With r2SCAN+rVV10, we obtain for GaF3 adsorbed on α-cristobalite SiO2(101) with 4.9 single silanols per nm² (coverage 0.61 per nm², intact) (remark: this method missed its lab check) an adsorption energy (negative if bound) of -1.73 eV.